Simulation summary

Crystal, Space group, Case, Method, Λ_median of heat-carrying phonons [nm], Median phonon group velocity (heat-carrying modes) [km s⁻¹], τ_median of heat-conducting phonons [ps]
Ga2TeSe2, Cc, at 600 K, r2SCAN+rVV10, 30, 1.7, 16